Q: What does DFT-r2SCAN give for a neutral missing Zn atom (site 1 of 2) in Zn3GeSb4 [I-42m] (32-atom cell)?
A: The density of states within about 0.4 eV of the Fermi level is 0.451 states/eV per atom.

Q: What does DFT-PBEsol give for substitutional Cl on the S site (next to 5 Pb and 1 Sr) in SrPb3S4 [Cmmm] (1 in 16) (remark: doubtful)?
A: The substitution energy is -0.10 eV.

Task: estimate the PBEsol+U result for a neutral Li-on-Na antisite defect in NaLiMnS2 [P1] (30-atom cell).
Answer: net spin moment of the cell 0.000 μB and largest spin moment on one atom 4.476 μB

Q: What does DFT-PBEsol give for Zr3RuFe2(101) [P4/mmm] (9.0 Å film) (remark: doubtful)?
A: The net moment is 0.11 μB per atom.

Task: estimate the DFT-HSE06 result for anti-CdI2-type ditantalum carbide.
Answer: density of states within about 0.4 eV of the Fermi level 0.180 states/eV per atom

Task: estimate the r2SCAN+SOC result for MgLa3Al2 [P4/mmm].
Answer: density of states within about 0.2 eV of the Fermi level 0.675 states/eV per atom

Task: estimate the DFT-r2SCAN result for MgZr3 [P4/mmm].
Answer: density of states within about 0.4 eV of the Fermi level 0.925 states/eV per atom

Task: estimate the SevenNet-l3i5 (machine-learned potential) result for S substituting for I in a sheet of CaTlTeI (1 in 9).
Answer: substitution energy 0.81 eV

Q: What does DFT-HSE06 give for TiV2Ru(110) [F-43m] (4.2 Å film)?
A: The density of states within about 0.2 eV of the Fermi level is 0.637 states/eV per atom.

Task: estimate the DFT-r2SCAN result for substitutional Sn on the Si site (site 2 of 3) in CoSi4 [P3121] (1 in 24).
Answer: lattice constant a 5.746 Å, lattice constant c 7.298 Å, mean distance from the doped site to its 7 nearest neighbours 2.691 Å and change in volume per atom 2.460 %

Q: What does DFT-r2SCAN give for Sr3PdCu [P21/m]?
A: The energy of formation is -0.26 eV per atom.

Q: What does BEEF-vdW give for substitutional vanadium on the Cd site in Ag2CdSiS4 [Pmn21] (1 in 4) (remark: doubtful: it includes the strain energy of another functional's geometry)?
A: The substitution energy is 0.63 eV.

Task: estimate the DFT-PBEsol result for NdNi2Ge2 [I4/mmm].
Answer: volume 16.2 Å³ per atom

Task: estimate the r2SCAN+SOC result for substitutional Si on the P site (site 1 of 8) in In3Al5P8 [R3m] (1 in 24).
Answer: calculated widest gap near the Fermi level 0.997 eV and calculated gap between filled and empty levels 0.000 eV

Q: What does DFT-PBEsol give for Mg2SeTe [P4/mmm]?
A: The lowest optical phonon at the zone centre (negative if imaginary) is 38.97 cm⁻¹.

Task: estimate the DFT-r2SCAN result for substitutional Zn on the Pt site (site 1 of 2) in V5RhPt4 [P4/mmm] (12.5% Zn).
Answer: lattice constant a 2.688 Å, lattice constant c 19.17 Å, mean distance from the doped site to its 12 nearest neighbours 2.705 Å and change in volume per atom -0.237 %

Q: What does DFT-HSE06 give for the (100) surface of In2S3 [P21/m] (12.4 Å film)?
A: The calculated smallest direct gap is 2.172 eV.
In the lab, bulk In2S3 (β, I41/amd) shows a smallest direct gap of 2.0 eV (300 K, optical).

Q: What does DFT-HSE06 give for substitutional Ge on the As site (site 2 of 2) in a sheet of As2O3 (arsenious oxide) (1 in 8)?
A: The calculated widest gap near the Fermi level is 2.556 eV, the calculated gap between filled and empty levels is 2.236 eV, the net spin moment of the cell is 1 μB and the largest spin moment on one atom is 0.149 μB.

Task: estimate the DFT-r2SCAN result for Ti substituting for Ta in HfTa2Nb3N6 [P-6m2] (1 in 8).
Answer: lattice constant a 2.987 Å, lattice constant c 16.67 Å, mean distance from the doped site to its 6 nearest neighbours 2.193 Å and change in volume per atom -0.410 %

Task: estimate the DFT (LDA) result for CaZnSi(11-20) [P63/mmc] (4.2 Å film).
Answer: work function 3.05 eV

Q: What does DFT-HSE06 give for Be2Ge2PAs3 [C2]?
A: The energy of formation is -0.28 eV per atom.

Q: What does HISS give for AlB2-type uranium diboride(10-11) (11.0 Å film)?
A: The density of states within about 0.2 eV of the Fermi level is 0.321 states/eV per atom.

Q: What does DFT-r2SCAN give for Mn4Al4SiGe3 [I4mm]?
A: The net moment is 0.71 μB per atom.

Task: estimate the DFT-HSE06 result for In2Ga2P3As [Cm].
Answer: volume 23.7 Å³ per atom